Simulation summary

Q: What does r2SCAN give for monoclinic RhPtSi2 (P2_1/m)?
A: The shear modulus μ is 102 GPa and the modulus of elasticity in tension is 261 GPa.

Task: estimate the r2SCAN result for rhombohedral Ca6SnTe7F42(3-1-21) (R3) (remark: perhaps lowered by a distortion).
Answer: surface formation energy 0.20 J m-2

Task: estimate the r2SCAN+rVV10 result for orthorhombic Ag3VSe4 (Pmn2_1).
Answer: mass density 5.80 g/cc, E_compound − E_competing phases 59 meV/atom and cohesive energy per atom 3.49 eV per atom

Task: estimate the r2SCAN result for tetragonal Li7Ag32AuF40(101) (P4) (remark: perhaps lowered by a distortion).
Answer: surface formation energy 0.50 J m-2